Computed values

With r2SCAN0+SOC, we obtain for InGa3As2Sb2 in R3m, No. 160 (+1.5% biaxial strain in the (11-20) plane) a mean biaxial stress (tension positive) of 2.141 GPa. Calculations on CaGe2O5 in P-1 (+2% biaxial strain in the (100) plane, other dimensions held) with r2SCAN meta-GGA yield a mean biaxial stress (tension positive) of 6.707 GPa.